Computed values

An O atom (bonded to C and Ti; accepting an H bond from O; one of 3 alike) of intact adsorbed Ti(OMe)4 on amorphous Al2O3 with 7.2 OH per nm² (coverage 0.90 per nm²) was studied in r2SCAN+rVV10 (remark: one small patch, and a learned potential made the glass; the surface is metastable, as it has a lower form), where its d_O-C equals 1.42 angstrom, its d_O-Ti equals 1.83 angstrom, its H···A hydrogen-bond length (accepted from O) equals 1.65 angstrom and its height along the surface normal, measured from the adsorbate-free slab's topmost heavy atom equals -0.2 angstrom. An O atom (of a hydroxyl; neighbours Zn at 1.93 Å (which has 4 O), Zn at 2.20 Å (4 O), In at 2.37 Å (3 O); H at 0.994 Å; 0.99 Å from the defect) at interstitial H (charge -1; as a hydroxyl; nearest metals Zn at 2.5 Å, Zn at 2.5 Å, In at 2.6 Å, In at 2.9 Å and In at 3.0 Å) in amorphous 4:2:3 indium-gallium-zinc oxide was studied in r²SCAN (remark: such values missed their lab check; a learned potential made the glass; it may ionize in a larger cell; metals trap two of the electrons, and in HSE06 such forms are almost never as stable as charge +1), where its ¹⁷O QCC (C_Q) equals -4.44 MHz and its EFG asymmetry parameter η equals 0.32. the gas-phase dissociation RuCpH(CO)2 → RuCp(CO)2 + H was studied in PBE0-D3(BJ)//ωB97X-D3(BJ) (remark: not checked against measurements), where its BDE at 0 K equals 3.06 eV. the gas-phase reaction MoPhF5 → MoF5 + Ph was studied in r2SCAN-D4//PBE0-D3(BJ) (remark: not checked against measurements), where its reaction enthalpy for bond cleavage at 298 K equals 161.2 kJ mol⁻¹.